Y₃TaPt₁₂ in P4/mmm, neutral Y vacancy defect (site 1 of 2), 32 atoms/cell; HISS; DOS within ~0.4 eV of EF: 0.435 states/eV per atom
MnRh2In in P4/mmm, neutral Mn-on-In antisite, under -1% of biaxial strain in the (001) plane, 32-atom cell; r2SCAN; DOS within ~0.4 eV of EF: 0.628 states/eV per atom; spin polarization ratio near the Fermi energy: 55.04 %; net magnetic moment of the simulation cell (spin only): 41.32 μ_B; highest spin moment of any atom: 4.102 μ_B
Nb₃VGa₂C₂ in P3m1; OFR2; DOS within ~0.4 eV of EF: 0.466 states/eV per atom
TiV₃In₂C₂ in P3m1, neutral vanadium vacancy defect (site 1 of 3), 32 atoms/cell; PBEsol; DOS within ~0.4 eV of EF: 0.584 states/eV per atom
Ta₄Ga₂N in Pbam; r2SCAN; DOS within ~0.4 eV of EF: 0.360 states/eV per atom
Au₅In₈Sb₂ in Cm; r2SCAN; DOS within ~0.4 eV of EF: 0.316 states/eV per atom
WTi₃O₈ in P2/m, neutral antisite W on the Ti sublattice (site 1 of 2), 24 atoms/cell; r2SCAN (remark: doubtful: the cells may differ in a second way, such as a distortion that only some of them made, so their differences needn't come from the stated change); DOS within ~0.4 eV of EF: 0.367 states/eV per atom
ordered Hf₀.₇₅Ti₀.₂₅Bi in Pmmn; r²SCAN+SOC; DOS within ~0.4 eV of EF: 0.704 states/eV per atom
Ti₂Se₃ in R-3, neutral Ti vacancy defect (site 2 of 3), 30 atoms/cell; GFN1-xTB (tight binding) (remark: doubtful: it relaxed to a cell whose proportions differ from the given one's by over 8%); DOS within ~0.4 eV of EF: 2.418 states/eV per atom
NbPd₆Zn in P4/mmm, neutral Zn vacancy defect, 32 atoms/cell; r2SCAN; DOS within ~0.4 eV of EF: 0.615 states/eV per atom
La₂RuZn₃ in R-3m; LDA; DOS within ~0.4 eV of EF: 0.791 states/eV per atom
ZrTi₃V₂Si₆ in Pm, neutral Ti vacancy defect (next to 8 Si, 2 Ti and 2 V), 24 atoms/cell; PBEsol; DOS within ~0.4 eV of EF: 0.677 states/eV per atom
IrGaO₄ in I4₁md, neutral O self-interstitial, 24 atoms/cell; r²SCAN+D3(BJ); DOS within ~0.4 eV of EF: 0.416 states/eV per atom
CoAu₂Cu₃Sn₆ in P3m1, Zn on the Cu site (next to 1 Co, 1 Cu and 6 Sn), site fraction 1/9; r²SCAN+rVV10; DOS within ~0.4 eV of EF: 0.415 states/eV per atom
Au3Ag3Al2 in P-62m, neutral O interstitial, 24-atom cell; r²SCAN+D4; DOS within ~0.4 eV of EF: 0.188 states/eV per atom
Ti3Ge in I4/mmm; r²SCAN+SOC; DOS within ~0.4 eV of EF: 1.008 states/eV per atom
BaPd₂Bi₃ in R-3m, neutral N interstitial, 24 atoms/cell; r²SCAN+SOC; DOS within ~0.4 eV of EF: 0.403 states/eV per atom
Hf₂ZrTiTe₈, 2D sheet; r2SCAN; DOS within ~0.4 eV of EF: 0.318 states/eV per atom
hexagonal MnCoGe in P63/mmc, Ga substituting for Co, 1 in 12; r2SCAN; DOS within ~0.4 eV of EF: 0.473 states/eV per atom; spin polarization ratio near the Fermi energy: -17.77 %; net magnetic moment of the simulation cell (spin only): 51.67 μ_B; highest spin moment of any atom: 3.695 μ_B
Be₁₇Zr₂ in R-3m, neutral Be vacancy defect (12-fold site), 38 atoms/cell; r²SCAN+SOC; DOS within ~0.4 eV of EF: 0.181 states/eV per atom
Ca₃Ir₄Sn₄ in I-42m; rev-vdW-DF2; DOS within ~0.4 eV of EF: 0.462 states/eV per atom
HfNi3Zn2 in P-3m1; PBEsol; DOS within ~0.4 eV of EF: 0.610 states/eV per atom; G_VRH: 28.21 GPa; Young's modulus E in the Hill approximation: 80.17 GPa; single-crystal elastic constant C11: 261.4 GPa; single-crystal elastic constant C12: 129.9 GPa; single-crystal elastic constant C13: 117.2 GPa
Ca₂AgC in Cmcm; r²SCAN+rVV10; DOS within ~0.4 eV of EF: 0.601 states/eV per atom
Y₂NbFeSi₂ in P-4m2, Ru on the Fe site, site fraction 1/4; PBEsol; DOS within ~0.4 eV of EF: 0.872 states/eV per atom; spin polarization ratio near the Fermi energy: -1.00 %; net magnetic moment of the simulation cell (spin only): 2.061 μ_B; highest spin moment of any atom: 1.718 μ_B
Cu₅ZnO₈ in F-43m, neutral antisite Zn on the Cu sublattice (6-fold site), 28 atoms/cell; HSE06; DOS within ~0.4 eV of EF: 0.054 states/eV per atom; spin polarization ratio near the Fermi energy: -84.81 %; net magnetic moment of the simulation cell (spin only): 17 μ_B; highest spin moment of any atom: 1.094 μ_B
BaTaRuAs₂ in I-4m2, Al on the As site, site fraction 1/10; PBEsol; DOS within ~0.4 eV of EF: 0.481 states/eV per atom
Ta₇Mo₅ in Cmmm, Hf on the Ta site (next to 8 Ta), site fraction 1/14; r2SCAN; DOS within ~0.4 eV of EF: 0.827 states/eV per atom
Fe₂CoPt₃Ni₂ in Pmmm, neutral Ni vacancy defect (next to 4 Co, 4 Fe and 4 Pt), 32 atoms/cell; r2SCAN; DOS within ~0.4 eV of EF: 0.487 states/eV per atom; spin polarization ratio near the Fermi energy: -45.21 %; net magnetic moment of the simulation cell (spin only): 44.4 μ_B; highest spin moment of any atom: 3.385 μ_B
Co₄Al₁₃ in Pnnm, Ga on the Al site (site 8 of 15), site fraction 1/78; r²SCAN+rVV10; DOS within ~0.4 eV of EF: 0.292 states/eV per atom
Mg₂Rh₂Zn in P4/mbm; PBEsol; DOS within ~0.4 eV of EF: 0.559 states/eV per atom
NbPd₅Ag₂ in I4/mmm, Au on the Pd site (next to 4 Ag, 2 Nb and 6 Pd), site fraction 1/20; PBEsol (remark: doubtful: it relaxed to a cell whose proportions differ from the given one's by over 8%); DOS within ~0.4 eV of EF: 0.496 states/eV per atom
MgScPd₄Ga₂ in R-3m, neutral antisite Sc on the Pd sublattice (next to 4 Ga, 3 Mg and 1 Sc), 32 atoms/cell; r²SCAN-L; DOS within ~0.4 eV of EF: 0.486 states/eV per atom